Computed values

[PET-OMAD-S (machine-learned potential)] InGa2P3 in P63mc: E_f = -0.30 eV per atom
[mBJ] BaSrCrTaO6 in F-43m, at 2 GPa (remark: not the ground state): total magnetic moment per atom = 0.30 μB/atom